Simulation summary

rhodium (Fm$\bar{3}$m, #225), freestanding 1.76 nm (111) film, slab of 8 atomic layers, ordered F adlayer (8 atoms/nm²) on the top surface; r2SCAN; vertical distance of fluorine above the slab's uppermost atom: 1.61 angstrom; closest contact distance from adsorbed fluorine to any rhodium atom: 2.09 angstrom